## R-3c Ni3C(01-12) on I41/a SrWO4(101)
r2SCAN+rVV10 with HSE06 band edges results
remark: this method failed a lab check: a barrier's change between two metals on one substrate
Schottky barrier height for electrons: 1.43 eV
Schottky barrier height for holes: 4.52 eV

## Pt(111)/MgWO4(010) interface
r2SCAN+rVV10 with HSE06 band edges results
remark: this method failed a lab check: a barrier's change between two metals on one substrate
Schottky barrier height for electrons: 1.39 eV
Schottky barrier height for holes: 3.42 eV

## Fm-3m Cu(100) on R-3m Sr3V2O8(01-15)
r2SCAN+rVV10 with HSE06 band edges results
remark: this method failed a lab check: a barrier's change between two metals on one substrate
Schottky barrier height for electrons: 0.893 eV
Schottky barrier height for holes: 4.34 eV

## I41md NbP(103) on Fm-3m CaS(100), fit 2
r2SCAN+rVV10 with HSE06 band edges results
remark: this method failed a lab check: a barrier's change between two metals on one substrate
Schottky barrier height for electrons: 1.70 eV
Schottky barrier height for holes: 1.69 eV

## Ta(110)/orthorhombic perovskite-type LaScO3(001)
r2SCAN+rVV10 with HSE06 band edges results
Schottky barrier height for electrons: 1.86 eV

## YZn(111)/SrS(100) interface
r2SCAN+rVV10 with HSE06 band edges results
remark: this method failed a lab check: a barrier's change between two metals on one substrate
Schottky barrier height for electrons: 0.267 eV
Schottky barrier height for holes: 3.15 eV

## Li(110)/AlN(10-10) interface
r2SCAN+rVV10 with HSE06 band edges results
remark: this method failed a lab check: a barrier's change between two metals on one substrate
Schottky barrier height for electrons: 2.57 eV
Schottky barrier height for holes: 3.08 eV

## P-3m1 TiTe2(0001) on R-3 ScCl3(0001)
r2SCAN+rVV10 with HSE06 band edges results
remark: this method failed a lab check: a barrier's change between two metals on one substrate
Schottky barrier height for electrons: 1.10 eV
Schottky barrier height for holes: 4.05 eV

## 1L PtS2/Pb(100) interface
r2SCAN+rVV10 with HSE06 band edges results
remark: this method failed a lab check: a barrier's change between two contacts, against spectra
Schottky barrier height for electrons: 0.717 eV
Schottky barrier height for holes: 1.93 eV

## Nb/ZnTe(001) Schottky junction
r2SCAN with HSE06 band edges results
remark: this method failed a lab check: a barrier's change between two contacts on one III–V crystal; this method failed a lab check: a barrier's change between two nitrides or other such compounds on Si or Ge
Schottky barrier height for electrons: 1.25 eV
Schottky barrier height for holes: 0.709 eV

## Pt(111)/InGaO3(0001) interface
r2SCAN+rVV10 with HSE06 band edges results
remark: this method failed a lab check: a barrier's change between two metals on one substrate
Schottky barrier height for electrons: 1.61 eV
Schottky barrier height for holes: 1.68 eV

## In(101)/GaSb(111)A interface
r2SCAN+rVV10 with HSE06 band edges results
remark: this method failed a lab check: a barrier's change between two metals on one substrate
Schottky barrier height for electrons: 0.542 eV
Schottky barrier height for holes: 0.0721 eV
experiment: In on GaSb: Schottky barrier for electrons = 0.6 eV (300 K, n-type, highest reported value)

## TiSi2(010) (Cmcm)/Li3P(0001) interface
r2SCAN+rVV10 with HSE06 band edges results
remark: this method failed a lab check: a barrier's change between two metals on one substrate
Schottky barrier height for electrons: -0.138 eV
Schottky barrier height for holes: 1.42 eV

## Cd(0001)/BAs(111)B interface, fit 2
r2SCAN+rVV10 with HSE06 band edges results
remark: this method failed a lab check: a barrier's change between two metals on one substrate
Schottky barrier height for electrons: 1.64 eV
Schottky barrier height for holes: 0.111 eV

## YSi(001)/SrSnO3(001) interface
r2SCAN+rVV10 with HSE06 band edges results
remark: this method failed a lab check: a barrier's change between two metals on one substrate
Schottky barrier height for electrons: -0.187 eV
Schottky barrier height for holes: 3.76 eV

## Hf3Si2/GaAs(110) Schottky junction
r2SCAN with HSE06 band edges results
remark: this method failed a lab check: a barrier's change between two contacts on one III–V crystal; this method failed a lab check: a barrier's change between two nitrides or other such compounds on Si or Ge
Schottky barrier height for electrons: 0.533 eV
Schottky barrier height for holes: 0.693 eV

## IrGe/Si(110) Schottky junction
r2SCAN with HSE06 band edges results
Schottky barrier height for electrons: 0.628 eV
Schottky barrier height for holes: 0.491 eV

## Fd-3m NdPt2(110) on R-3c InF3(01-12)
r2SCAN+rVV10 with HSE06 band edges results
remark: this method failed a lab check: a barrier's change between two metals on one substrate; 4f levels left out
Schottky barrier height for electrons: 0.0136 eV
Schottky barrier height for holes: 6.42 eV

## Nb(110)/TiO2-terminated cubic perovskite-type SrTiO3(001)
r2SCAN+rVV10 with HSE06 band edges results
Schottky barrier height for electrons: 0.0933 eV

## AuGa2/ZnS(110) Schottky junction
r2SCAN with HSE06 band edges results
remark: this method failed a lab check: a barrier's change between two contacts on one III–V crystal; this method failed a lab check: a barrier's change between two nitrides or other such compounds on Si or Ge
Schottky barrier height for electrons: 1.31 eV
Schottky barrier height for holes: 2.05 eV

## Al(111)/ZnPdF6(01-12) interface
r2SCAN+rVV10 with HSE06 band edges results
remark: this method failed a lab check: a barrier's change between two metals on one substrate
Schottky barrier height for electrons: 0.852 eV
Schottky barrier height for holes: 3.05 eV

## hexagonal Co(0001)/rhombohedral MoS2(0001) interface
r2SCAN+rVV10 with HSE06 band edges results
remark: this method failed a lab check: a barrier's change between two metals on one substrate
Schottky barrier height for electrons: 0.581 eV
Schottky barrier height for holes: 0.830 eV
experiment: Co on MoS2: Schottky barrier for electrons = 38 meV (monolayer, flatband barrier, direct contact without hBN)

## Ag(110)/GaF3(10-14) interface
r2SCAN+rVV10 with HSE06 band edges results
remark: this method failed a lab check: a barrier's change between two metals on one substrate
Schottky barrier height for electrons: 0.250 eV
Schottky barrier height for holes: 7.51 eV

## Pd2B(110)/monoclinic HfO2(11-1) interface
r2SCAN+rVV10 with HSE06 band edges results
remark: this method failed a lab check: a barrier's change between two metals on one substrate
Schottky barrier height for electrons: 1.94 eV
Schottky barrier height for holes: 3.73 eV

## In(110)/cubic C(100) interface, fit 3
r2SCAN+rVV10 with HSE06 band edges results
remark: this method failed a lab check: a barrier's change between two metals on one substrate
Schottky barrier height for electrons: 4.18 eV
Schottky barrier height for holes: 1.12 eV
experiment: In on C (diamond): Schottky barrier for holes = 0.81 eV ((001) face, hydrogen-terminated surface, I-V)

## Co2FeAl(110)/SrSnO3(001) interface, fit 2
r2SCAN+rVV10 with HSE06 band edges results
remark: this method failed a lab check: a barrier's change between two metals on one substrate
Schottky barrier height for electrons: -0.107 eV
Schottky barrier height for holes: 3.68 eV

## Fm-3m Au(110) on Cc Ga2S3(010)
r2SCAN+rVV10 with HSE06 band edges results
remark: this method failed a lab check: a barrier's change between two metals on one substrate
Schottky barrier height for electrons: 1.49 eV
Schottky barrier height for holes: 1.48 eV

## a-Ta0.6Nd0.4O2.1 on top of 4H-SiC
r2SCAN with hybrid band edges results
remark: a learned potential made the glass; this method failed a lab check: barrier for electrons; 4f levels left out
CBO (Ta0.6Nd0.4O2.1 relative to 4H-SiC): 0.501 eV

## Au(100)/TlBr(110) interface, fit 3
r2SCAN+rVV10 with HSE06 band edges results
remark: this method failed a lab check: a barrier's change between two metals on one substrate
Schottky barrier height for electrons: 0.496 eV
Schottky barrier height for holes: 1.35 eV

## Hf3Si2/ZnSe(110) Schottky junction
r2SCAN with HSE06 band edges results
remark: this method failed a lab check: a barrier's change between two contacts on one III–V crystal; this method failed a lab check: a barrier's change between two nitrides or other such compounds on Si or Ge
Schottky barrier height for electrons: 0.643 eV
Schottky barrier height for holes: 1.65 eV

## Mo(111)/CdCl2(0001) interface
r2SCAN+rVV10 with HSE06 band edges results
remark: this method failed a lab check: a barrier's change between two metals on one substrate
Schottky barrier height for electrons: 0.0910 eV
Schottky barrier height for holes: 4.77 eV

## P6/mmm LaZn5(10-10) on R-3m CdCl2(0001), fit 2
r2SCAN+rVV10 with HSE06 band edges results
remark: this method failed a lab check: a barrier's change between two metals on one substrate
Schottky barrier height for electrons: 0.396 eV
Schottky barrier height for holes: 4.47 eV